Simulation summary

Ru4NiPt3P4 (ruthenium nickel platinum phosphide) (P-43m) by HSE → volume 13.8 Å³ per atom
RbHg4P2Bi (R-3m) by PET-MAD-S 1.6 (machine-learned potential) → volume 28.9 Å³ per atom
InGa2N3 (indium gallium nitride) (I-4m2), +1.5% strain applied along the [001] axis by SCAN+rVV10 → volume 12.7 Å³ per atom
ZnCdAl3GaO8 (P-1) by MACE-MPA-0 (machine-learned potential) → volume 10.6 Å³ per atom